DFT results

Bi2RuLiO6 in R3, rhombohedral was studied in SevenNet-l3i5 (machine-learned potential) (remark: not the ground state), where its formation energy equals -1.24 eV/atom.

ZnAl in I41/amd, tetragonal was studied in PBEsol, where its formation energy equals 0.03 eV/atom.

Within rVV10, ZrTi2SnS8 in P2/m is found to have a formation energy of -1.21 eV/atom.

Within HSE06+D3(BJ), GePTe3 in R-3 is found to have a formation energy of 0.10 eV/atom.

Within PBEsol, WRuTiN3 in P-6, hexagonal is found to have a formation energy of -0.66 eV/atom.

Within PBEsol, CdZn2O3 in P3m1 is found to have a formation energy of -1.27 eV/atom.

half-Heusler CdNaAs was studied in PET-MAD-S 1.6 (machine-learned potential), where its formation energy equals -0.49 eV/atom.

TiZr3N2 in Amm2, orthorhombic was studied in TM, where its formation energy equals -1.33 eV/atom.

Within AM05, AgScTe2 in P-421m, tetragonal is found to have a formation energy of -0.77 eV/atom.

Within HSE06+D3(BJ), MoReS4 in Amm2, orthorhombic is found to have a formation energy of -0.75 eV/atom.

TaW3 in P4/mmm was studied in LAK, where its formation energy equals -0.07 eV/atom.

Within r²SCAN+D3(BJ), RuIrO4 in Cmmm, orthorhombic (SL with (m, n) = (1, 1)) is found to have a formation energy of -1.08 eV/atom.

Within vdW-DF2, Bi2Te3 (dibismuth tritelluride) in Pnma, orthorhombic is found to have a formation energy of -0.17 eV/atom. When Bi2Te3 (R-3m) is measured, the formation enthalpy is -78.24 kJ/mol (298 K).

Al4InAuY in P4/mmm, tetragonal was studied in r²SCAN+SOC, where its formation energy equals -0.36 eV/atom.

Al2In4As3Sb3 in P3m1, trigonal was studied in LDA (remark: doubtful: it includes the strain energy of another functional's geometry), where its formation energy equals -0.17 eV/atom.

Within PET-OMAD-S (machine-learned potential), InAu6 in C2/m, monoclinic is found to have a formation energy of -0.08 eV/atom.

Within r2SCAN, GeSi3C3Sn in Pm, monoclinic is found to have a formation energy of 0.23 eV/atom.

Within mBEEF, NiCo3GeSi3 in R3, rhombohedral (remark: doubtful: it includes the strain energy of another functional's geometry) is found to have a formation energy of -0.42 eV/atom.

RuCrTa2 in Fm-3m, cubic was studied in LAK, where its formation energy equals -0.25 eV/atom.

NbTaC in P21/m was studied in PBEsol, where its formation energy equals -0.61 eV/atom.

GaIn3Cd2O8 in R-3m, rhombohedral was studied in PBEsol, where its formation energy equals -1.54 eV/atom.

Within WC, Al3GaAs2PSb in Pm, monoclinic is found to have a formation energy of -0.33 eV/atom.

AgZrSe2 in P-3m1 was studied in optB88-vdW, where its formation energy equals -0.88 eV/atom.

Within r2SCAN, YRbSe2 in R-3m, rhombohedral is found to have a formation energy of -2.05 eV/atom.